Calculated properties

compound & symmetry & system & functional & result \\
\hline
TaNbC & P3̄m1, #164 & random solid solution & r²SCAN & enthalpy of mixing -1.2 meV/atom; regular-solution interaction parameter -0.007 eV per shared site; calculated density 11.33 g/cm^3; deviation from Vegard's law, (V − V_Vegard)/V_Vegard 0.0 % \\
Mn3Fe2Si3 & P63/mcm & (0001) surface, ending in half a plane of Fe over Mn3Si3 & r²SCAN & local moment on the iron atoms nearest the surface 2.40 μB; local moment on the manganese atoms nearest the surface 3.33 μB \\